Computed values

crystal	case	theory	remark	activation barrier from the adsorbed state [eV]	relative energy of the transition state (zero = separated reactants) [eV]	energy barrier of the reverse step [eV]	overall barrier height, largest energy difference between any state and a later, higher one [eV]
otherwise H-covered Si(001)-2×1	reaction Si3H8(g) → Si2H5* + SiH3* (dissociative adsorption) at the two atoms of one dimer (bare Si and bare Si), 2.36 nm² cell	r²SCAN+rVV10	this method missed its lab check on barriers; a lower path may exist	0.61	0.00	2.78	0.61